First-principles data

r2SCAN+rVV10 gives a zero-bias MIM junction of FE Hf0.5Zr0.5O2(001) (Pca2_1) with W(110) on both sides (8-cation-plane film, ordered cation arrangement, bcc W electrodes strained in-plane to match the film, sharp interfaces, single domain, P referenced to the cubic fluorite phase and pointing up, H interstitial between cation planes 6 and 7 counted from the bottom, 1 per 79 Å², charge-neutral supercell) (remark: not checked against measurements) a distance from the added H to the nearest O after relaxation of 0.97 angstrom and a distance from the added H to the nearest Hf after relaxation of 2.48 angstrom.